DFT results

Zr(CH3)I3 adsorbed on Al-terminated D023-ZrAl3(110)
functional: rev-vdW-DF2
length of the Zr–H bond in the adsorbed state: 2.28 angstrom
longest Zr–I bond in the adsorbed species: 2.97 angstrom